When the band of the N-H stretch of weakly hydrogen-bonded NH2 bonded to Hf and Si (the higher in wavenumber of 2 such; one mode per cell) at the reacting site after the step N-H* + HfBr4 → N-HfBr3* + HBr on β-phase Si₃N₄ (0001) surface with areal densities of 6.0 NH₂/nm² and 6.0 NH/nm² (1.5 nm² cell) is calculated with rev-vdW-DF2 (remark: not checked against measurements; the product may have lower forms), the infrared intensity (per cell, field normal to the surface) is 5.3 km/mol.

We ran r2SCAN+rVV10 on the band of the O-H stretch of OH bonded to Hf (the 2nd highest in wavenumber of 3 such; one mode per cell) at the reacting site before the step Hf-O-H* + SiMe3(NMe2) → Hf-O-SiMe3* + HNMe2 (earlier: HfCl4 binds at O-H and loses Cl as HCl, then H2O replaces the grafted group's Cl with OH, releasing HCl (three times)) on (101) surface of α-cristobalite SiO₂ with 4.9 Q³ silanols/nm² (1.6 nm² cell) (remark: not checked against measurements) and found that its infrared intensity (per cell, field normal to the surface) is 0.4 km/mol.

We ran PBEsol on the band of the antisymmetric stretch of H bonded to Hf and Si (the lower in wavenumber of 2 such; one mode per cell) at the reacting site after the step O-H* + SiH3(NSi2H6) → O-SiH3* + disilazane on hydroxylated monoclinic HfO2(-111), with 2.3 terminal OH and 2.3 bridging OH per nm² (1.3 nm² cell) (remark: not checked against measurements; the product may have lower forms) and found that its infrared intensity (per cell, field normal to the surface) is 75 km/mol.

When the band of the C-H stretch of CH2 bonded to C and two Mo (the higher in wavenumber of 2 such; one mode per cell) at the reacting site after the step Et* → CH2=CH2* + H* (earlier: Et is adsorbed alone) on clean Mo(110) (1.1 nm² cell) is calculated with rev-vdW-DF2 (remark: not checked against measurements; the product may have lower forms), the infrared intensity (per cell, field normal to the surface) is 1.2 km/mol.

When the band of the scissor of CH2 bonded to C and Ru (one mode per cell) at the reacting site after the step Pt(MeCp)Me3 → C9H15Pt* + H* (Pt(MeCp)Me3 dissociates at a C-H bond of the ring's methyl) on ruthenium(0001) carrying a quarter monolayer of oxygen in hcp hollows, (2×2) (1.0 nm² cell) is calculated with PBEsol (remark: not checked against measurements; the product may have lower forms), the infrared intensity (per cell, field normal to the surface) is 3.9 km/mol.

We ran PBEsol on the band of the P-H stretch of PH2 bonded to Ge (2 modes per cell) at the reacting site after the step PH3(g) → PH2* + H* (at two bonded surface atoms (bare Ge and bare Ge)) on H-terminated Si(110) (apart from the reaction site) (1.3 nm² cell) (remark: not checked against measurements; the product may have lower forms; rough, from few k-points) and found that its infrared intensity (per cell, summed over both in-plane directions) is 28 km/mol.

We ran rev-vdW-DF2 on the band of the Al-O stretch of O bonded to Al and Ga (mixed with the Ga-O stretch of O bonded to Al and Ga; one mode per cell) at the reacting site after the step AlMe2* → AlMe* + Me* (earlier: AlMe3 monomer dissociates at its bond to Me) on bare amorphous InGaZnO4 (1.2 nm² cell) (remark: not checked against measurements; one small patch, and a learned potential made the glass; the product may have lower forms) and found that its infrared intensity (per cell, field normal to the surface) is 8.9 km/mol.

We ran PBEsol on the band of the symmetric N-C stretch of CH3 bonded to N (one mode per cell) at the reacting site after the step SiMe3(NMe2) → SiMe3* + NMe2* on clean Au(111) (1.2 nm² cell) (remark: not checked against measurements; the real surface's full reconstruction is left out; the product may have lower forms) and found that its infrared intensity (per cell, field normal to the surface) is 10 km/mol.

We ran PBEsol on the band of the rock of CH3 bonded to N (the 2nd highest in wavenumber of 3 such; one mode per cell) at the reacting site before the step SiMe3* → SiMe2* + Me* (earlier: SiMe3(NMe2) dissociates at its bond to NMe2) on clean Ir(111) (1.0 nm² cell) (remark: not checked against measurements) and found that its infrared intensity (per cell, field normal to the surface) is 0.0 km/mol.

We ran PBEsol on the band of the scissor of CH2 bonded to C and N (mixed with the antisymmetric deformation of CH3 bonded to N; one mode per cell) at the reacting site after the step Ge-H* + Hf(NEtMe)4 → Ge-NEtMe* + HfH(NEtMe)3 on 2×1-reconstructed (100) face of germanium with one hydrogen atom chemisorbed on every dimer atom (1.3 nm² cell) (remark: not checked against measurements; the product may have lower forms; rough, from few k-points) and found that its infrared intensity (per cell, summed over both in-plane directions) is 14 km/mol.

We ran PBEsol on the band of the Ga-N stretch of N bonded to two C and Ga (mixed with the antisymmetric Ga-N stretch of N bonded to three Ga and Si; one mode per cell) at the reacting site after the step SiMe3(NMe2) → SiMe3* + NMe2* on bare GaN(101̄0) surface with no adsorbates (1.0 nm² cell) (remark: not checked against measurements; the product may have lower forms) and found that its infrared intensity (per cell, field normal to the surface) is 1.7 km/mol.